1. AlNiP in P4/nmm: PET-OMat-S (machine-learned potential) formation enthalpy -0.43 eV/atom
2. In2TeSe in P-6m2: r2SCAN+D3(BJ) CBM effective mass 0.09 m_e